Ta(NMe2)5 adsorbed on bare W(110), undissociated, 0.88 molecules/nm²; r²SCAN+rVV10 (remark: partly dissociated, with a bond stretched by over 18%; at best metastable, as a reacted form is lower in r2SCAN+rVV10); shortest adsorbate–surface Ta–W distance: 2.93 Å; shortest adsorbate–surface C–W distance: 2.63 Å; shortest adsorbate–surface N–W distance: 2.19 Å; shortest adsorbate–surface H–W distance: 2.07 Å; largest Δr(Ta–N) upon adsorption: 0.499 Å; largest Δr(C–H) upon adsorption: 0.036 Å